Calculated properties

Be$_{2}$Zr in No. 191 by PBEsol -> volume 13.3 Å³/atom
SiSe$_{2}$ in No. 14, substitutional Ru on the Si site ($\mathrm{Ru_{Si}}$) (site 2 of 2), site fraction 1/8 by HSE06 (remark: doubtful) -> computed maximum gap around the Fermi energy 0.923 eV [lab value: undoped SiSe2 (phase not stated): band gap 2.4 eV]
MgLaCuGa in No. 216, substitutional Ag on the Mg site ($\mathrm{Ag_{Mg}}$), site fraction 1/8 by r2SCAN -> a 6.979 angstrom, average nearest-neighbor distance at the 8-coordinate dopant site 2.993 angstrom, relative change in volume per atom -0.740 %
ordered Hg$_{0.5}$Zn$_{0.5}$Te in No. 122 by r2SCAN -> computed electronic band gap 0.55 eV
Cu$_{2}$SnS$_{3}$(100) in No. 36, t$_{film}$ = 11.4 Å by MS1 (remark: doubtful: it includes the strain energy of another functional's geometry) -> specific surface energy 0.18 J m-2
Ba$_{2}$LiAg$_{3}$In$_{2}$Ge$_{2}$ in No. 25 by PBEsol -> volume 24.1 Å³/atom
CsVCl$_{6}$ in No. 216 by SevenNet-l3i5 (machine-learned potential) -> polycrystalline longitudinal sound velocity 1.793 km s⁻¹, transverse wave speed c$_{T}$ in a polycrystalline solid 0.898 km s⁻¹, elastic Debye temperature θ$_{D}$ 90.88 K
MgLaYAl(110) in No. 216, t$_{film}$ = 10.6 Å by r2SCAN -> average nearest-neighbor distance 3.205 angstrom, slab thickness between the outermost nuclei 8.236 angstrom, minimum atomic pair distance r$_{min}$ 3.171 angstrom
ZrAuCu(100) in No. 107, t$_{film}$ = 5.1 Å by HSE06 (remark: doubtful: it includes the strain energy of another functional's geometry) -> specific surface energy 1.85 J m-2
YScAlN$_{3}$ in No. 156, substitutional Zn on the Al site ($\mathrm{Zn_{Al}}$) (site 1 of 2), site fraction 1/8 by r2SCAN -> a 3.201 angstrom, lattice parameter c 15.54 angstrom, average nearest-neighbor distance at the 6-coordinate dopant site 2.254 angstrom, relative change in volume per atom 0.727 %
Sc$_{7}$CoCl$_{12}$ in No. 148, substitutional Ca on the Sc site ($\mathrm{Ca_{Sc}}$) (next to 5 Cl and 1 Co), site fraction 1/14 by PBEsol -> net magnetic moment of the simulation cell (spin only) 1 μB, largest local spin magnetic moment μ$_{spin}$ 0.111 μB
YCuZn in No. 189 by vdW-DF2 -> DOS within ~0.2 eV of E$_{F}$ 0.719 states/eV per atom
rutile MgF$_{2}$, substitutional Bi on the Mg site ($\mathrm{Bi_{Mg}}$), site fraction 1/8 by mBJ (remark: doubtful: differences from other cells or methods may come from unequal k-meshes, smearings or other settings) -> largest local spin magnetic moment μ$_{spin}$ 0.667 μB
ordered Sr$_{0.5}$Ca$_{0.5}$Ag in No. 51, neutral Sr vacancy ($\mathrm{V_{Sr}}$), simulation box of 32 atoms by r2SCAN -> mean outward relaxation of the nearest neighbours around the defect -0.006 angstrom, displacement d$_{max}$ of the most displaced host atom 0.092 angstrom
YPd3Au4 in Immm, (100) surface, 5.9 Å film by r2SCAN+SOC (remark: doubtful: it includes the strain energy of another functional's geometry) -> specific surface energy 1.42 J m-2
BaCaCoWO$_{6}$ in No. 216 by r2SCAN -> volume 12.6 Å³/atom
UReB4 in Cmmm, (010) surface, 9.3 Å film by LDA+SOC -> DOS within ~0.2 eV of E$_{F}$ 0.835 states/eV per atom
ScNbPd6 in P4/mmm, Pt substituting for Pd (next to 4 Nb and 8 Pd), 1 in 24 by r2SCAN -> a 3.944 angstrom, lattice parameter c 7.949 angstrom, average nearest-neighbor distance at the 12-coordinate dopant site 2.774 angstrom, relative change in volume per atom 0.097 %
Pd4Au5, (100) film, about 8 Å thick ({110} on the underlying cubic axes), with Zn for the outermost Au by PBEsol -> E$_{vac}$ − E$_{F}$ 4.72 eV
Mg$_{2}$Pd$_{3}$Sb in No. 164 by PET-MAD-S 1.6 (machine-learned potential) -> enthalpy of formation -0.66 eV per atom
La$_{3}$GeS$_{2}$ in No. 164 by SOGGA (remark: doubtful: it includes the strain energy of another functional's geometry) -> enthalpy of formation -1.69 eV per atom
ZrTi$_{4}$Ir(100) in No. 12, t$_{film}$ = 4.0 Å by HSE06 -> computed electronic band gap 0.00 eV
SrAu$_{4}$ZnIn in No. 119, neutral interstitial O ($\mathrm{O_{i}}$), 28-atom cell, chemical potentials of the pure elements by r2SCAN+D4 -> E$_{f}$ -1.31 eV
GaAl4PSb4 in Imm2, (100) surface, 8.5 Å film by HSE06 -> E$_{vac}$ − E$_{CBM}$ 3.95 eV
Ru$_{3}$CoAl$_{4}$ in No. 123, substitutional Cu on the Co site ($\mathrm{Cu_{Co}}$), site fraction 1/4 by r2SCAN -> a 2.967 angstrom, lattice parameter c 11.74 angstrom, average nearest-neighbor distance at the 8-coordinate dopant site 2.583 angstrom, relative change in volume per atom 0.795 %
KCl$_{2}$(001) in No. 12, t$_{film}$ = 8.8 Å by HLE17 -> ionization potential 8.77 eV
Nb2MoGa2 in P4/mbm, neutral H interstitial, 30-atom cell, from the pure elements by r2SCAN -> E$_{f}$ -0.35 eV
In5Al2Sb7 in Imm2, neutral Sb vacancy (site 1 of 4), 28-atom cell, from the pure elements by PET-OMat-S (machine-learned potential) -> E$_{f}$ 2.23 eV
Sn$_{2}$As$_{2}$Te$_{5}$ in No. 164, substitutional S on the Te site ($\mathrm{S_{Te}}$) (next to 3 As), site fraction 1/20 by rVV10 -> computed maximum gap around the Fermi energy 0.308 eV, computed HOMO-LUMO gap 0.308 eV
SrAg$_{2}$InGa(010) in No. 44, t$_{film}$ = 8.9 Å by vdW-DF-C09 (remark: doubtful: it includes the strain energy of another functional's geometry) -> specific surface energy 1.04 J m-2
sudovikovite (PtSe$_{2}$), substitutional Te on the Pt site ($\mathrm{Te_{Pt}}$), site fraction 1/9 by rev-vdW-DF2 -> DOS within ~0.4 eV of E$_{F}$ 0.312 states/eV per atom
Rb$_{2}$Cd$_{2}$SSe$_{2}$(110) in No. 12, t$_{film}$ = 4.1 Å by HISS -> E$_{vac}$ − E$_{CBM}$ 1.82 eV